Within RPBE on rescaled PBEsol geometries, the (30-31) surface of Co (P63/mmc) (unreconstructed, terrace ending in a close pair of planes, vicinal to (10-10), lowest-energy edge termination in PBEsol, whose least coordinated atom is Co with 8 neighbours) (remark: not checked against measurements) is found to have an E_surf of 2.11 J/m2. Experiment gives Co (phase not stated) a mean surface energy of 2.282 J/m² (high temperature, printed temperature unit doubtful).

a freestanding (110)-oriented rutile GeO2 (P42/mnm) film 8 cation layers thick (unpassivated) was studied in LDA on r2SCAN+rVV10 geometries (remark: not checked against measurements), where its E_surf (mean of both faces) equals 1.30 J/m2, its energy with the rutile-structured bulk (P42/mnm) taken as zero equals 182.0 meV per cation and its absolute value of the vacuum-level discontinuity across the film equals 0.00 eV.

a free-standing ZrO2 slab (parent phase: antipolar orthorhombic Pbca, orientation: (211), cation layers: 5) (4 O replaced with 4 NH per face per 91 Å² surface unit cell, indices based on a 10.1 × 5.3 × 5.1 Å unit cell) was studied in one-shot HSE06 on r2SCAN+rVV10 orbitals and geometries (remark: not checked against measurements), where its E_surf (mean of both faces, relative to the crystal and free NH3 and H2O at 0 K) equals 1.86 J/m2, its excess energy over the bulk monoclinic (P21/c) polymorph and free NH3 and H2O molecules at 0 K equals 583.8 meV per cation, its energy of the uncleaved crystal above the bulk monoclinic phase (space group P21/c) equals 54.5 meV per cation and its substitution energy relative to the clean slab, per O replaced by NH, with NH3 as reactant and H2O as by-product (negative if exothermic) equals 1.017 eV.

Within r2SCAN+rVV10, a free-standing Hf0.5Zr0.5O2 slab (parent phase: antipolar orthorhombic Pbca, orientation: (211), cation layers: 5) (bare slab biaxially strained by -1.5%, Hf and Zr on alternating cation planes, indices based on a 10.0 × 5.2 × 5.1 Å unit cell) (remark: not checked against measurements) is found to have an E_surf (mean of both faces, relative to the equally strained crystal) of 1.48 J/m2, an energy relative to the unstrained bulk monoclinic (P21/c) phase of 447.9 meV per cation, an excess energy of the equally strained parent bulk over the zero-strain bulk monoclinic polymorph (P21/c) of 42.4 meV per cation and an absolute value of the vacuum-level discontinuity across the film of 0.06 eV.